Calculations on MnIrSi2 (C2/m) with MACE-MPA-0 (machine-learned potential) yield a volume per atom of 11.9 A^3/atom.
Calculations on InGa5Al4P6Sb4 (C2) with r2SCAN yield a volume per atom of 24.1 A^3/atom.
With r2SCAN, we obtain for trigonal SnAu2InBi (P3m1) a volume per atom of 28.2 A^3/atom.
Calculations on orthorhombic Pt4Zn2InGa (Amm2) with PBEsol yield a volume per atom of 15.0 A^3/atom.
With PBEsol, we obtain for cubic Ti4H7F (P-43m) a volume per atom of 7.6 A^3/atom.
With r2SCAN, we obtain for tetragonal CaPd4P2 (P42/mnm) a volume per atom of 16.1 A^3/atom.
Calculations on Mg4As2N (Fmmm) with PBEsol yield a volume per atom of 16.8 A^3/atom.
With PBEsol, we obtain for rhombohedral Y2PtTe (R3m) a volume per atom of 26.4 A^3/atom.